DFT results

We ran r2SCAN+U on Mn1 O10 Ti4 [I41/a] and found that its magnetic moment is 0.00 μB per atom.
When the (110) surface of ScCo2RuB2 [Cmmm] is calculated with DFT (r2SCAN), the surface energy is 2.41 J m-2.
We ran a learned potential, on slabs that it relaxed and DFT didn't on Li1 Mg5 Ni1 O8 Sc1 [P4/mmm] (face: (0 0 1)) and found that its Wulff-averaged surface energy from slabs optimized by a machine learning interatomic potential without DFT relaxation is 1.30 J m-2, its surface area share of the dominant form in the equilibrium morphology (slabs relaxed by ML potential, not DFT) is 38 %, its Wulff shape flatness (MLIP-relaxed slabs, no DFT relaxation) is 1.45, its elongation of the equilibrium crystal shape from slabs relaxed with a machine-learned potential rather than DFT is 1, its Wulff shape sphericity (MLIP-relaxed slabs, no DFT relaxation) is 0.83 and its relative area of the {001} form in the equilibrium morphology (slabs optimised with a machine-learning force field, not by DFT) is 38 %.
When Sc2Zr7N10 [P63/mmc] is calculated with DFT (r2SCAN), the volumetric mass density is 6.25 g/cm3, the formation energy with respect to competing phases is 105 meV per atom, the energy of cohesion is 6.90 eV per atom and the N(EF) is 0.35 per eV per atom.
When O35 S1 Ta12 Y4 [P1] is calculated with r2SCANh, the mean atomic volume is 12.5 Å³/atom.
We ran DFT (r2SCAN) on Er1 Ga2 Pt5 [I4/mmm] and found that its mean atomic volume is 15.8 Å³/atom.
We ran DFT (r2SCAN) on C8 Lu6 Nb3 [P1] and found that its formation energy is -0.63 eV per atom.
We ran r2SCAN+U on Cu1 Mg6 Ni11 O18 [P1] and found that its volumetric mass density is 5.73 g/cm3 and its formation energy with respect to competing phases is 15 meV per atom.
When lithium gallium telluride (LiGaTe2) [P41212] is calculated with r2SCAN+rVV10, the computed bandgap is 1.68 eV. In the lab, LiGaTe2 (chalcopyrite, I-42d) shows a band gap of 2.31 eV.
When MgC2 [P42/mnm] is calculated with DFT (r2SCAN), the m*_DOS,e is 0.51 m0, the m*_DOS,h is 3.73 m0, the smallest splitting between the lowest and next conduction bands near the conduction band minimum is 2.53 eV, the lightest principal electron mass is 0.33 m0, the largest principal value of the conduction-band effective mass tensor is 1.29 m0 and the energy separation between the CBM and the opposite-spin conduction band edge is 0.00 eV.
When a (10-13) slab of B2 Hf1 N2 Sn1 Zr3 [P63mc] is calculated with DFT-PBEsol, the surface energy is 2.23 J m-2.
We ran DFT (r2SCAN) on a (301) slab of silicon disulfide (SiS2) [I-42d] (remark: may be polar) and found that its surface energy is 0.32 J m-2.
We ran DFT (r2SCAN) on zinc-blende copper(I) chloride and found that its volumetric mass density is 4.28 g/cm3 and its energy of cohesion is 3.13 eV per atom. In experiments on it, the density is 4.136 g/cm³ (nantokite, synthetic) and the cohesive energy is 143 kcal/mol, or 3.1 eV per atom (four-coordinate structure).
We ran r2SCAN+rVV10 on As4 Be3 I4 Zn5 [P1] and found that its formation energy is -0.34 eV per atom.
When K8Ba7SnNb8S32 [Pm] is calculated with HSEsol, the mean atomic volume is 28.2 Å³/atom.
When As20 Ca1 Mg9 Si10 [I-4] is calculated with hybrid DFT (HSE06), the computed bandgap is 1.80 eV.
We ran the study of doping limits (r2SCAN+rVV10, against HSE06's band edges) on La3Dy3Cu2Si2S14 [P3] and found that its p-type doping limit relative to the valence band maximum is 0.02 eV and its E_CBM − E_pin for n-type doping is 0.53 eV.
We ran hybrid DFT (HSE06) on Cu1 Mg2 O16 W4 Y1 [P2/c] and found that its computed bandgap is 2.44 eV.
We ran DD-r2SCANH with spin-orbit coupling on Cd1 Pb2 S3 [P21/m] and found that its offset of the lowest direct gap above the band gap computed with DD-r²SCANH is 0.26 eV.
We ran r2SCAN+U on RaCuO2 [P42/mmc] and found that its compression modulus is 105 GPa.
When a (001) slab of Os2 Se1 Te3 [P21] is calculated with r2SCAN+rVV10, the ionization potential (IP) is 4.97 eV.
When nickel tantalate (NiTa2O6) [P321] is calculated with r2SCAN+U, the formation energy is -2.79 eV per atom.
When NbFeSn [F-43m] (elements: metals) is calculated with DFT (r2SCAN) (remark: another defect is cheaper), the minimum site-exchange energy of two unlike atoms is 2.56 eV.
We ran r2SCAN+rVV10 on CsCd4As3 [P4/mmm] and found that its formation energy is -0.36 eV per atom.
When lutetium fluoride (LuF3) [P-3c1] is calculated with DFT (r2SCAN), the mean atomic volume is 10.9 Å³/atom.
We ran r2SCAN+rVV10 on Ge4 In1 K1 Se10 [I-4] and found that its volumetric mass density is 3.57 g/cm3, its formation energy with respect to competing phases is 40 meV per atom and its energy of cohesion is 3.38 eV per atom.
When Nb5 S2 Se2 [P42/n] is calculated with DFT (r2SCAN), the mean atomic volume is 18.1 Å³/atom.
We ran DFT (r2SCAN) on Mo6 Na1 Sb2 [I4/mmm] and found that its compression modulus is 115 GPa.
When molybdenum trioxide (MoO3) [Pnma] is calculated with hybrid DFT (HSE06), the computed bandgap is 3.50 eV. Experiment gives it an optical gap of 3.05 eV.
We ran r2SCAN+rVV10 on CuHg2AlTe4 [I-4] and found that its magnetic moment is 0.00 μB per atom.
When Co1 La8 Ni3 O16 [Pmma] is calculated with r2SCAN+U, the max. atomic moment is 2.47 μ_B, the spontaneous magnetization is 0.00 T and the energy of the lowest non-ferromagnetic order relative to the ferromagnetic state is -111 meV per magnetic atom.
We ran DFT (r2SCAN) on a (010) slab of Ag1 Cd1 Hg1 Te3 [C2/m] and found that its surface energy is 0.19 J m-2.